rev-vdW-DF2//r2SCAN+rVV10 run on methyl-terminated amorphous SiO2 with residual OH (2.8 Si-CH3 and 1.4 OH per nm²), a model of SiOCH, reaction OH* + BuSH → SBu* + H2O (BuSH = butanethiol), 1.45 nm² supercell (remark: r2SCAN+rVV10 missed its lab check on barriers; one patch of a glass that a learned potential made; the slab may have a lower form) finished: barrier height measured from the adsorbed state = 1.66 eV, E_TS − E(separated reactants) = 0.91 eV
optB88-vdW//r2SCAN+rVV10 run on amorphous Si3N4, surface groups: 4.3 NH2/nm² + 4.3 NH/nm², reaction [CHO2]* + Ru(EtCp)2 → EtCp* + [CHO2]Ru(EtCp) (Ru(EtCp)2 = bis(ethylcyclopentadienyl)ruthenium) at a full inhibitor layer of HCOOH (bound by HCOOH + NH2* → CHO2* + NH3; 4.3 per nm²), less one molecule per cell,, 1.16 nm² supercell (remark: not checked against measurements; a higher saddle may lie on the way; crowded by its periodic images; from a constrained structure, not a true saddle; its edge-sharing tetrahedra may be unusually reactive; one patch of a glass that a learned potential made; the slab has a lower form) finished: barrier height measured from the adsorbed state = 4.16 eV
rev-vdW-DF2//r2SCAN+rVV10 run on Ge(100)-(2×1) surface with every surface dimer terminated by one H per atom, etch step (*Ge)2(*GeH)GeH + H2O(g) → (*Ge)(*GeH)GeH(OH) + *GeH (H2O breaking the Ge-Ge back bond), 1.28 nm² surface cell (remark: r2SCAN+rVV10 missed its lab check on barriers) finished: barrier height measured from the adsorbed state = 1.59 eV, transition-state energy vs. reactants at infinite separation = 1.38 eV, barrier height for the reverse reaction = 0.63 eV, overall activation energy, taken as the largest climb from any state to a later one = 1.59 eV
HSE06-D3(BJ)//r2SCAN+rVV10 run on clean silicon (100) surface with buckled Si-Si dimers and p(2×2) periodicity, etch step CCl4(g) → CCl (on 3 Si) + 3 Cl (each on 1 Si), with the surface's Si-Si parted (CCl4 breaking its C-Cl bond), 1.18 nm² surface cell (remark: not checked against measurements) finished: ΔE‡ relative to the initial state = 0.06 eV, transition-state energy vs. reactants at infinite separation = -0.38 eV, barrier height for the reverse reaction = 5.74 eV, overall activation energy, taken as the largest climb from any state to a later one = 0.06 eV
r2SCAN+rVV10 run on amorphous Al2O3 with 7.2 OH per nm², carrying the product of O-H* + Ru(PhEt)(Et-chd) → O-Ru(PhEt)(Et-chd·H)*, reaction Ru(PhEt)(Et-chd·H)* + H2 → Ru(Et-chd·H)(H2)* + PhEt (with further changes of bonds), 1.11 nm² cell (remark: not checked against measurements; a higher saddle may lie on the way; a lower path may exist; one patch of a glass that a learned potential made; the slab has a lower form) finished: barrier height measured from the adsorbed state = 0.27 eV, E_TS − E(separated reactants) = 0.16 eV
optB88-vdW//r2SCAN+rVV10 run on pristine TiN(100), reaction Et2S → C2H5S* + C2H5* (Et2S = diethyl sulfide), 1.16 nm² supercell (remark: r2SCAN+rVV10 missed its lab check on barriers) finished: barrier height measured from the adsorbed state = 1.10 eV, E_TS − E(separated reactants) = 0.04 eV
r2SCAN+rVV10 run on clean Cu(111), reaction Ru(chd)(CO)3 → RuC8H7O2* + H* + CO* (in which further bonds part too; Ru(chd)(CO)3 = tricarbonyl(1,3-cyclohexadiene)ruthenium), 0.88 nm² supercell (remark: this method missed its lab check on barriers; a lower, reacted state exists) finished: barrier height measured from the adsorbed state = 1.16 eV
RPBE//r2SCAN+rVV10 run on hydroxylated β-Ga2O3(010), with 5.8 terminal OH and 5.8 bridging OH per nm², reaction O-H* + Hf(NMe2)4 → O-Hf(NMe2)3* + HNMe2 (first ligand exchange), 1.37 nm² cell (remark: r2SCAN+rVV10 missed its lab check on barriers; a barrierless path may exist; a lower path may exist; other bonds change too) finished: ΔE‡ (from the start of the path) = 0.21 eV, saddle-point energy relative to the separated reactants = 1.06 eV, reverse activation barrier measured from the adsorbed final state = 0.90 eV, maximum uphill energy along the full pathway through desorption, from any state to any later one = 1.06 eV
rev-vdW-DF2//r2SCAN+rVV10 run on Si0.5Ge0.5(100), with OH on each dimer's Si and H on its Ge, on alternate sides of the row, etch step (*Ge)2(*GeH)Si(OH) + HF(g) → (*Ge)2(*GeH)SiF + H2O(g) (HF replacing OH), at the Si that starts bonded to O at 1.66, Ge at 2.39, Ge at 2.39 and Ge at 2.46 Å, whose 1.66 Å bond breaks, 1.22 nm² cell (remark: r2SCAN+rVV10 missed its lab check on barriers; one random arrangement of the alloy) finished: barrier height ΔE‡ above the adsorbed pre-reaction complex = 1.04 eV, relative TS energy (separated reactants = 0) = 0.38 eV, E(TS) − E(adsorbed products) = 1.19 eV
RPBE//r2SCAN+rVV10 run on amorphous InGaZnO4 with an areal OH density of 6.9 groups/nm², reaction O-H* + O-BCl2* → (O)2BCl* + HCl (later ligand exchange; following O-H* + BCl3 → O-BCl2* + HCl; the grafted B is bonded to one O and one OH of the surface), 1.16 nm² surface cell (remark: r2SCAN+rVV10 missed its lab check on barriers; a higher saddle may lie on the way; no saddle was found; one patch of a glass that a learned potential made) finished: ΔE‡ (from the start of the path) = 0.80 eV
r2SCAN+rVV10 run on a-HfO2 slab with 6.7 surface OH per nm², reaction Ru(PhEt)(Et-chd) → Ru(PhEt)* + Et-chd (Ru(PhEt)(Et-chd) = (1-ethyl-1,4-cyclohexadiene)(ethylbenzene)ruthenium), 1.19 nm² supercell (remark: this method missed its lab check on barriers; a higher saddle may lie on the way; a lower path may exist; a structure isn't fully relaxed; crowded by its periodic images; one patch of a glass that a learned potential made; the saddle may be that of another motion) finished: barrier height measured from the adsorbed state = 2.55 eV
ωB97M-V//r2SCAN+rVV10 run on hydrogen-covered AlN(0001), reaction AlCl3(g) + H* → AlCl2* + HCl(g) (exchange with a surface group; the molecule's Cl atom bonds to the surface group's H atom, and the rest of the molecule stays on the surface) at a surface Al atom, H adatoms at 0.75 per surface atom, 1.00 nm² cell (remark: not checked against measurements; a higher saddle may lie on the way; a lower path may exist; the barrier may be largely the molecule's release from another site) finished: ΔE‡ (from the adsorbed state) = 3.21 eV, saddle-point energy relative to the separated reactants = 0.07 eV, reverse activation barrier measured from the adsorbed final state = 0.72 eV